CsAgI2 (cesium silver iodide) (I4/mcm), (101) surface plane
functional: r2SCAN
surface energy: 0.10 J/m^2

Ca4MgPtSi2 (calcium magnesium platinum silicide) (I4/mcm), (321) surface plane
functional: r2SCAN
remark: perhaps lowered by a distortion
surface energy: 0.89 J/m^2